When a Si dangling bond (backed by three N) with the Si replaced by Sb, near the interface of Si3N4 on the polar faces of Al0.25Ga0.75N (amorphous Si3N4 on Al0.25Ga0.75N(000-1) (N face), interface no. 2, 5.1 Å from the interface into the Si3N4) is calculated with TASK (remark: one site in one model; the same calculation in HSE06 missed its lab check), the E_t − E_v (-1/-2), Al0.25Ga0.75N is 3.33 eV.
We ran PBE0-D3(BJ)/SMD//B3LYP-D4 with 12 explicit outer waters on the acid dissociation [Au(C5H7O2)(H2O)] ⇌ [Au(C5H7O2)(OH)]⁻ + H⁺ in water (ligand, in any protonation state: acetylacetonate) (remark: the same calculation in ωB97M-V/SMD missed its lab check; the method's mean absolute error on like measurements is 2.2 log units) and found that its pK_a at 25 °C is 7.5.
We ran PBE0-D3(BJ)/SMD//B3LYP-D4 on OH⁻-induced Si–Si cleavage of SiH(SiH3)F-SiH3 in water (cluster model for Si) (associative alternative to the lowest reaction path identified, at 1 M etchant with 3 more explicit waters) (remark: this method missed its lab check) and found that its largest free energy barrier at 25 °C measured from the reactants or any preceding minimum is 32.2 kJ/mol.
When the reaction HI* + O* → OH* + I* on Si-terminated ZrSi2(021) (axes c < a < b) is calculated with harmonic transition-state theory on RPBE//rev-vdW-DF2, the 200 °C forward rate constant per site at unit coverages, log10(k/s⁻¹) is 10.2, the 300 °C forward rate constant per site at unit coverages, log10(k/s⁻¹) is 10.6, the 400 °C forward rate constant per site at unit coverages, log10(k/s⁻¹) is 10.8 and the lg(k_rev/s⁻¹) at 300 °C, site-normalised, unit coverages is -0.1.
When the gas-phase dissociation CrO2(NEtMe)2 → CrO(NEtMe)2 + O is calculated with r²SCAN-D4//ωB97X-D3(BJ) (remark: not checked against measurements; the double hybrid and the other functionals disagree), the bond dissociation energy D_0 is 5.71 eV.
When Bi at the Mo(110)/α-Al2O3(0001) coincidence interface with Al-terminated α-Al2O3 (one solute atom per 0.77 nm², with Al2O3 strained 2.4% and -3.9% to fit a 11:4 surface-cell match at 7.1° rotation) is calculated with r2SCAN (remark: not checked against measurements; an idealized interface, with no sites tried inside the Al2O3; the cell's two interfaces act on each other across the thin layer), the segregation energy at the most stable site, relative to a substitutional site in bulk Mo (negative = favorable segregation) is -2.10 eV.
We ran harmonic transition-state theory on RPBE//rev-vdW-DF2 on MoO2Cl2* → MoO2Cl* + Cl* on tetragonal MoSi2(112), Si-terminated, 4.0 N(CH3)2 nm⁻² precoverage (1.24 nm² surface supercell) (remark: the surface itself rearranges; it may split as it lands; the saddle has no imaginary mode on a rigid slab; may be too fast, as any rise to the separated fragments isn't counted) and found that its log10 of the rate constant of the forward reaction in s⁻¹ at 200 °C is 10.7, its log10 of the rate constant of the forward reaction in s⁻¹ at 300 °C is 11.1 and its log10 of the rate constant of the forward reaction in s⁻¹ at 400 °C is 11.3.
When an O atom (bonded to 2 In and 1 Ga; 3.38 Å from the defect) at an O vacancy with one H 2.8 Å away (charge -1; as H on metal; the missing O was bonded to 2 In and 2 Ga; the metals nearest to the vacant site are In at 1.8 Å, Ga at 1.9 Å, In at 2.2 Å, Ga at 2.5 Å and Ga at 3.6 Å) in amorphous In-Ga oxide (In:Ga = 2:1) is calculated with LAK on r²SCAN geometries (remark: such values missed their lab check; a learned potential made the glass; metals trap two of the electrons, and in HSE06 such forms are almost never as stable as charge +1; includes a lasting rearrangement of the glass), the ¹⁷O quadrupole coupling C_Q (eQV_zz/h) is 4.23 MHz.
When the gas-phase protolysis PtCl2(CO)2 + HBr → PtBrCl(CO)2 + HCl is calculated with ωB97X-D3(BJ), the bond length r(Pt–Cl) (reactant 1, reacting bond) is 2.28 angstrom, the MBO of the reacting Pt–Cl bond in reactant 1 is 0.81, the q(Pt) (Hirshfeld, reactant 1) is 0.33 e, the second reactant's reacting H–Br bond length is 1.42 angstrom and the MBO(H–Br) for the reacting bond in the second reactant is 0.99.
We ran PBEsol on HSE06 geometries on carbon at the boron position adjacent to a nitrogen-on-boron antisite (C_{B}–N_{B}) in hexagonal BN (at the measured lattice, charge 0, spin 1/2, about C1 symmetry, nucleus: C with 3 N at 1.28 to 1.42 Å, part of the defect, 2.89 Å from the atom with the most spin) and found that its isotropic ¹³C hyperfine coupling constant is 5.31 MHz, its axial component b of the carbon-13 hyperfine tensor (A∥ = a + 2b) is 4.41 MHz and its spin density integrated over the atom's Voronoi cell is 0.040 electrons.
When dissolved Ni in MoP (P-6m2) (rich limits set by the pure elements or spontaneous vacancies, ignoring other compounds) is calculated with optB86b-vdW on r²SCAN geometries (remark: not checked against measurements), the activation energy for interstitial diffusion at equilibrium under Mo-rich conditions, referenced to the most stable site is 2.95 eV and the activation energy for interstitial diffusion at equilibrium under P-rich conditions, referenced to the most stable site is 3.88 eV.
We ran r²SCAN with semicore states on a Ga atom (bonded to 4 O at 1.80 to 1.89 Å) in amorphous 1:3:2 indium-gallium-zinc oxide (quenched, defect-free, sample ID 6) (remark: such values missed their lab check; a learned potential made the glass) and found that its nuclear quadrupole coupling constant C_Q of ⁷¹Ga is -18.6 MHz.
We ran G0W0@ωB97X-D3(BJ)//ωB97X-D3(BJ) on gaseous TeBr4 (name: tellurium tetrabromide) and found that its electron binding energy of occupied level 1, numbered downward from the highest with degenerate levels taken together is 9.6 eV.
We ran B3LYP-D4/C-PCM on the second transition state in the aqueous cleavage of the W-N bond of WO2(OH)-NHWO2OH (a cluster model of the oxidised surface of a nitride of W) by HCl (3 further explicit waters, etchant at 1 mol/L, its parts already together, a path on which the metal first binds the new group; at this point: W-N breaks) and found that its W–N_LG distance (LG: leaving group) is 3.174 angstrom and its imaginary frequency (absolute value) is 78 1/cm.
When the aqueous oxidation of the Si-Si bond of SiH(SiH3)F-SiH3 (a cluster model of silicon) by H2O2 with NH3 (3 further explicit waters, etchant at 1 mol/L, its parts already together, multistep oxidation) is calculated with LC-ωPBE-D3(BJ)/SMD//B3LYP-D4 (remark: this method missed its lab check; no saddle was found, so a constrained structure stands in for it), the G(TS1) − G(separated reactants) for Si–O bond formation with H transfer at 25 °C is 36.6 kJ/mol.
When SiHCl2 adsorbed on Si-terminated Mo3Si(110) precovered with 3.7 PF3 per nm² (1.35 nm² cell) is calculated with rev-vdW-DF2 (remark: this method missed its lab check on clean surfaces), the formation energy referenced to gas-phase HCl, SiH4 and H2 is -2.41 eV and the ΔΔE_ads vs. clean surface (positive = weaker binding) is 0.44 eV.
When the aqueous oxidation of the Si-Sb bond of Si(OH)3-SbH2 (a cluster model of antimony-doped silicon) by H2O2 (stepwise oxidation mechanism, 3 additional explicit waters, etchant concentration 1 mol/L) is calculated with LC-ωPBE-D3(BJ)/SMD//B3LYP-D4 (remark: this method missed its lab check), the largest free energy barrier at 25 °C measured from the reactants or any preceding minimum is 120.3 kJ/mol and the log10 of the Eyring rate constant per bond (s⁻¹) at 25 °C and 1 M etchant is -8.3.
We ran B2GP-PLYP-D3(BJ)//ωB97X-D3(BJ) on the dissociative ionization channel WOCl4(thf) + e⁻ → WOCl3(thf)⁺ + Cl + 2 e⁻ in the gas phase (thf: tetrahydrofuran) (remark: not checked against measurements) and found that its minimum energy thermochemically required for the reaction at 0 K is 9.97 eV.
When a missing O atom with added Cl near the SiO2/Si(001) interface (model 2) (at a depth of 0.8 Å in the Si from interface 1) is calculated with TASK (remark: one site in one model; a metastable level in HSE06; the passivant doesn't stay bonded at the defect; its rebonding leaves an atom further out short of a bond; its depth differs with its charge; the same calculation in HSE06 missed its lab check), the +1/0 trap level above the silicon valence band edge is 0.63 eV and the 0/-1 trap level above the silicon valence band edge is 0.36 eV.
When the aqueous cleavage of the Si-O bond of SiF3-OSi(NH2)3 (a cluster model of silicon oxynitride) by H3PO4 (3 further explicit waters, etchant at 1 mol/L, associative path) is calculated with LC-ωPBE-D3(BJ)/SMD//B3LYP-D4 (remark: this method missed its lab check; the change with temperature is unreliable), the log10 of the Eyring rate constant per bond (s⁻¹) at 80 °C and 1 M etchant is 8.8 and the log10 of the Eyring rate constant per bond (s⁻¹) at 160 °C and 1 M etchant is 9.4.
We ran r²SCAN ΔSCF on an O atom (neighbours Zn at 1.96 Å (which has 5 O), In at 2.07 Å (5 O), In at 2.25 Å (6 O), In at 2.30 Å (6 O)) in amorphous InZnO_x (In/Zn = 2/1) (quenched, defect-free, sample ID 5) (remark: not checked against measurements; a learned potential made the glass) and found that its O 1s core-level shift (CLS) from the mean O binding energy in the pristine film is -0.09 eV.
We ran harmonic transition-state theory on r²SCAN+rVV10//rev-vdW-DF2 on the reaction Si3H8* → SiH3SiH2* + SiH3* on Co/Si-terminated CoSi(100) precovered with 8.5 Cl per nm² (1.17 nm² cell) (remark: the same calculation in rev-vdW-DF2 missed its lab check on clean surfaces' barriers; the surface itself rearranges; it may split as it lands; the energy of spin polarization is rev-vdW-DF2's; no saddle, and the path may rise further; the slab's lower magnetic state isn't used) and found that its log10 of the rate constant of the forward reaction in s⁻¹ at 200 °C is -18.0, its log10 of the rate constant of the forward reaction in s⁻¹ at 300 °C is -12.4 and its log10 of the rate constant of the forward reaction in s⁻¹ at 400 °C is -8.5.
We ran r²SCAN on HSE06 geometries on nitrogen at the oxygen position adjacent to an indium-site vacancy (N_{O}–V_{In}) in bixbyite In2O3 (Ia-3, No. 206) (charge +1, spin 1/2, on the In site with 6 O at a mean 2.19 Å, about C1 symmetry, nucleus: In with 5 O at 2.08 to 2.22 Å, 3.43 Å from the atom with the most spin) (remark: this charge is never the stable one; the sign means little, as η is near 1) and found that its ¹¹⁵In nuclear quadrupole coupling constant is 137 MHz.
When selenium at the oxygen position (Se_{O}) in monoclinic Ga2O3 (O site, CN = 4 (Ga), d_avg = 2.01 Å, M = 0 μB (q = +6), 1 μB (q = +5)) is calculated with HISS (remark: it has rearranged away from the named sites; one charge is never the lowest (negative U); an unsure charge correction; this method missed its lab check), the (6+/5+) CTL above the VBM is 1.97 eV and the (6+/5+) CTL below the CBM is 3.42 eV.
We ran HISS on vanadium (V, which isn't a vacancy) on Hf's site in HfSiO4 (I41/amd) (net spin 0 μB at charge +1 and 1 μB at charge 0) (remark: such barriers missed their lab check, and real ones can be far lower) and found that its classical hole-capture energy barrier from the crossing of the configuration-coordinate curves, initial charge 0 is 0.01 eV and its Marcus barrier for hole capture in charge state 0 is 0.01 eV.
We ran PBEsol on rescaled r²SCAN geometries on a suspended (110)-oriented film, 0.64 nm in thickness, of Hf1 N1 (Fm-3m, No. 225) (4-monolayer film, J ∥ [1-10], 300 K) (remark: not checked against measurements; functionals differ widely on its moments; a lower magnetic state may have been missed) and found that its ballistic-limit G/W is 6.45 G₀/nm, its Sharvin conductance per unit cross section G_Sh/A is 0.787 ×10¹⁵ S/m², its ballistic conductance per unit area relative to bulk is 0.673 and its conductivity relative to bulk at the same constant relaxation time is 0.355.
We ran HISS on N on O's site next to N on O's site in monoclinic HfO2 (P21/c) (on the O site with 3 Hf neighbours at a mean 2.08 Å and the O site with 3 Hf neighbours at a mean 2.08 Å, net spin 1 μB at charge +3 and 2 μB at charge +2, in a metastable form at charge +3) (remark: it has rearranged away from the named sites; the spin is unsure; the host also self-traps holes; such values missed their lab check) and found that its emission linewidth at 0 K for hole capture by the +2 charge state is 0.58 eV.
We ran r²SCAN ΔSCF on HSE06 geometries on an Al atom (bonded to 3 O at 1.78 to 1.86 Å and 1 Al at 2.67 Å; 1.6 Å from the defect's centre; 4.0 Å into the amorphous Al2O3 from the interface) at an O vacancy (charge -2; 5.2 Å into the amorphous Al2O3 from the interface) in a stack of amorphous Al2O3 on amorphous SiO2 (remark: atoms' shifts narrowly missed their lab check; one small model of the interface; the frozen core made Al's shifts 12% off in test molecules) and found that its Al 2p core-level shift with respect to the mean binding energy in the interior of a-Al2O3 without the defect is -2.15 eV.
When a Ge vacancy near the Al2O3/Ge(001) interface (at a depth of 7.6 Å in the Ge from interface 1, between its upper (001) surface and Al2O3, site bound to 4 Ge) is calculated with r2SCAN (remark: one site in one model; one charge is only metastable; not converged with the cell's size; the same calculation in HSE06 missed its lab check), the 0/-1 trap level above the germanium valence band edge is -0.17 eV and the -1/-2 trap level above the germanium valence band edge is -0.03 eV.
We ran ωB97M-V/SMD//B3LYP-D4 with no outer waters on the aqueous [Y(C2O4)2(H2O)4]⁻ ion (dodecahedral, singlet, ligand bound by 4 carboxyl O; ligand, in any protonation state: oxalate) and found that its IAO partial charge of Y is 1.39 e, its mean intrinsic atomic orbital charge per oxalate ligand is -1.51 e, its ⟨q_IAO⟩ of the H₂O ligands is 0.16 e and its highest IAO charge on any H atom is 0.432 e.
We ran r²SCAN+rVV10 on a cluster of 4 Fe atoms on a MoTe2 monolayer (before reaction with the surface) (remark: this method missed its lab check; rests on an intact structure that is metastable against reacting with the surface; the flat form isn't level) and found that its E(heaped or upright) − E(flat-lying) is -0.13 eV.
We ran harmonic transition-state theory on r²SCAN+rVV10//rev-vdW-DF2 on the SiH2Cl–H bond-breaking step SiH3Cl* → SiH2Cl* + H* on Si-terminated NiSi2(111) with 5.2 CH2CHCH2 nm⁻² preadsorbed (1.15 nm² surface supercell) (remark: the same calculation in rev-vdW-DF2 missed its lab check on clean surfaces' barriers; the layer has a lower arrangement that the search missed; the surface itself rearranges; the layer rearranges into a higher form than its reference, and a lower one may exist; the search may have missed a lower arrangement of the layer) and found that its log10 of the reactive sticking probability at 300 °C, assuming no blocking by the layer is -11.6.